Simulation summary

Compound  Case  Functional  Remark  Result
CH3NH2 adsorbed on η2-CuAl(001) terminated by Al and Cu (axes b < c < a)  -  detailed balance with unit sticking on RPBE//rev-vdW-DF2  the same calculation in rev-vdW-DF2 missed its lab check on binding energies  log10 of the desorption rate constant in s⁻¹ (200 °C) 9.0; log10 of the desorption rate constant in s⁻¹ (300 °C) 10.3; log10 of the desorption rate constant in s⁻¹ (400 °C) 11.1
MeCpH adsorbed on Rh(100)  MeCpH: 1-methylcyclopentadiene  detailed balance with unit sticking on RPBE//rev-vdW-DF2  the same calculation in rev-vdW-DF2 missed its lab check on binding energies  log10 of the desorption rate constant in s⁻¹ (200 °C) 8.5; log10 of the desorption rate constant in s⁻¹ (300 °C) 10.2; log10 of the desorption rate constant in s⁻¹ (400 °C) 11.4
MoCl4 adsorbed on tetragonal MoSi2(110) with mixed Mo/Si termination  -  detailed balance with unit sticking on r2SCAN+rVV10//rev-vdW-DF2  the same calculation in rev-vdW-DF2 missed its lab check on binding energies  log10 of the desorption rate constant in s⁻¹ (200 °C) -34.7; log10 of the desorption rate constant in s⁻¹ (300 °C) -25.4; log10 of the desorption rate constant in s⁻¹ (400 °C) -19.0
CH2CNH adsorbed on Co/Si-terminated CoSi2(110)  -  detailed balance with unit sticking on r2SCAN+rVV10//rev-vdW-DF2  the same calculation in rev-vdW-DF2 missed its lab check on binding energies  log10 of the desorption rate constant in s⁻¹ (200 °C) -9.1; log10 of the desorption rate constant in s⁻¹ (300 °C) -4.3; log10 of the desorption rate constant in s⁻¹ (400 °C) -1.0
CH3OH adsorbed on Si-terminated HfSi(210) (axes b < c < a)  -  detailed balance with unit sticking on r2SCAN+rVV10//rev-vdW-DF2  the same calculation in rev-vdW-DF2 missed its lab check on binding energies  log10 of the desorption rate constant in s⁻¹ (200 °C) 3.2; log10 of the desorption rate constant in s⁻¹ (300 °C) 5.4; log10 of the desorption rate constant in s⁻¹ (400 °C) 6.9
Al(Me-amd)(CH3)2 on the Ru(10-11) surface  Me-amd: N,N'-dimethylacetamidinate  detailed balance with unit sticking on rev-vdW-DF2  this method missed its lab check on binding energies; some starts fell apart, so it may be short-lived  log10 of the desorption rate constant in s⁻¹ (400 °C) -1.1
surface-bound Al(N(CH3)2)Cl2 on Ni2Al3 (10-11), Al-terminated  -  detailed balance with unit sticking on RPBE//rev-vdW-DF2  the same calculation in rev-vdW-DF2 missed its lab check on binding energies  log10 of the desorption rate constant in s⁻¹ (200 °C) 0.1; log10 of the desorption rate constant in s⁻¹ (300 °C) 3.2; log10 of the desorption rate constant in s⁻¹ (400 °C) 5.4
cyclo[C(CH2)CHCHCHCH] on Si-terminated ZrSi2(021) (c < a < b)  -  detailed balance with unit sticking on RPBE//rev-vdW-DF2  the same calculation in rev-vdW-DF2 missed its lab check on binding energies  log10 of the desorption rate constant in s⁻¹ (200 °C) 6.9; log10 of the desorption rate constant in s⁻¹ (300 °C) 8.8; log10 of the desorption rate constant in s⁻¹ (400 °C) 10.1
Ir(MeCp)(chd) adsorbed on Ir(100)  chd: 1,3-cyclohexadiene  detailed balance with unit sticking on RPBE//rev-vdW-DF2  the same calculation in rev-vdW-DF2 missed its lab check on binding energies; an adsorbate's ring lies on the surface, and has nearly left its metal  log10 of the desorption rate constant in s⁻¹ (200 °C) -0.5; log10 of the desorption rate constant in s⁻¹ (300 °C) 3.0; log10 of the desorption rate constant in s⁻¹ (400 °C) 5.4
Al(N(CH3)2)2(acac) adsorbed on Al-terminated NiAl(100)  acac: acetylacetonate  detailed balance with unit sticking on r2SCAN+rVV10//rev-vdW-DF2  the same calculation in rev-vdW-DF2 missed its lab check on binding energies  log10 of the desorption rate constant in s⁻¹ (200 °C) -25.5; log10 of the desorption rate constant in s⁻¹ (300 °C) -17.3; log10 of the desorption rate constant in s⁻¹ (400 °C) -11.5
CH3Br on the Al-terminated (110) surface of D0₂₃ ZrAl3  -  detailed balance with unit sticking on optB88-vdW//rev-vdW-DF2  the same calculation in rev-vdW-DF2 missed its lab check on binding energies  log10 of the desorption rate constant in s⁻¹ (200 °C) 10.3; log10 of the desorption rate constant in s⁻¹ (300 °C) 11.0; log10 of the desorption rate constant in s⁻¹ (400 °C) 11.4
RuCl4 adsorbed on Al/Ru-terminated RuAl(110)  -  detailed balance with unit sticking on rev-vdW-DF2  this method missed its lab check on binding energies  log10 of the desorption rate constant in s⁻¹ (200 °C) -43.6; log10 of the desorption rate constant in s⁻¹ (300 °C) -32.8; log10 of the desorption rate constant in s⁻¹ (400 °C) -25.3
Al(C2H5)2Cl adsorbed on the Al/Sc-terminated Al3Sc(111) surface  -  detailed balance with unit sticking on RPBE//rev-vdW-DF2  the same calculation in rev-vdW-DF2 missed its lab check on binding energies  log10 of the desorption rate constant in s⁻¹ (200 °C) 12.4; log10 of the desorption rate constant in s⁻¹ (300 °C) 13.2; log10 of the desorption rate constant in s⁻¹ (400 °C) 13.8
Al(C2H5)2I* on γ-TiAl(110) with Al termination  -  detailed balance with unit sticking on rev-vdW-DF2  this method missed its lab check on binding energies; some starts fell apart, so it may be short-lived  log10 of the desorption rate constant in s⁻¹ (200 °C) 2.9
MoOBr3 on the Si-terminated (110) surface of Mo5Si3  -  detailed balance with unit sticking on rev-vdW-DF2  this method missed its lab check on binding energies  log10 of the desorption rate constant in s⁻¹ (200 °C) -18.3; log10 of the desorption rate constant in s⁻¹ (300 °C) -11.7; log10 of the desorption rate constant in s⁻¹ (400 °C) -7.1
Pt(111) with adsorbed Al(CH3)3  -  detailed balance with unit sticking on RPBE//rev-vdW-DF2  the same calculation in rev-vdW-DF2 missed its lab check on binding energies; a bond is so stretched that an adsorbate may be little more than its pieces  log10 of the desorption rate constant in s⁻¹ (200 °C) 5.5; log10 of the desorption rate constant in s⁻¹ (300 °C) 7.7; log10 of the desorption rate constant in s⁻¹ (400 °C) 9.3
CH3CH(CH3)NC(CH3)NC(CH3)CH3 on Al/Cu-terminated θ-CuAl2(101)  -  detailed balance with unit sticking on optB88-vdW//rev-vdW-DF2  the same calculation in rev-vdW-DF2 missed its lab check on binding energies  log10 of the desorption rate constant in s⁻¹ (200 °C) -4.2; log10 of the desorption rate constant in s⁻¹ (300 °C) 0.1; log10 of the desorption rate constant in s⁻¹ (400 °C) 3.0
Ti(CH3)Cl3 adsorbed on Al-terminated Al3Ti(110)  -  detailed balance with unit sticking on optB88-vdW//rev-vdW-DF2  the same calculation in rev-vdW-DF2 missed its lab check on binding energies  log10 of the desorption rate constant in s⁻¹ (200 °C) -4.5; log10 of the desorption rate constant in s⁻¹ (300 °C) -0.5; log10 of the desorption rate constant in s⁻¹ (400 °C) 2.3